## initially bare tetragonal SrTiO3(001), TiO2-ended, after replacing 7.4 O per nm² by 2 F each, 1.21 nm² cell
r2SCAN+rVV10 results
remark: a rebuilt layer, which a real surface needn't reach; from a provisional projection; the slab may be too thin
⟨ICOHP⟩ of intact Ti–O back bonds, before modification, surface Ti sites taking up 1 added F: -4.61 eV
ICOHP_avg,after of retained Ti–O back bonds for surface Ti coordinated by 1 added F: -4.86 eV